Simulation summary

Compound  Space group  System  Method  Remark  Result
Zn2SeTe  P3m1  -  v2-sregTM  -  electron effective mass 0.13 electron masses
Pd4Se  P-42_1c  -  PBEsol+DMFT  -  largest lasting moment of a d shell in the paramagnet 0.027 μB; largest instantaneous moment of a d shell 0.694 μB; mass enhancement of the quasiparticles 1.083
AlLuSi2  P-3m1  -  SevenNet-l3i5 (machine-learned potential)  -  lowest optical phonon at the zone centre (negative if imaginary) 60.77 cm⁻¹
FeCoScGe2  F222  -  r²SCAN  doubtful: a missing or small moment may come from starting with too little spin, or none  density of states within about 0.4 eV of the Fermi level 0.640 states/eV per atom
SnAgTi  F-43m  in the ScAgSn lattice  GGA-PBEsol  -  mean distance to the nearest neighbour 2.782 Å; mean distance from the Ti site to its 4 nearest neighbours 2.782 Å
Cs2LiInI4  P2/m  -  mBEEF  doubtful: it relaxed to a cell whose proportions differ from the given one's by over 8%  volume 49.1 Å³ per atom
Pt3S2Se4  P3m1  -  HSE  -  calculated band gap 0.35 eV
Au2ScLuO6  P2/m  (100) in-plane biaxial strain of +4.5%  optB88-vdW  -  volume 14.6 Å³ per atom